Crystal, Space group, Method, Formation energy [eV atom⁻¹]
trigonal AgCoAlF6, #150, PBE+U, -2.71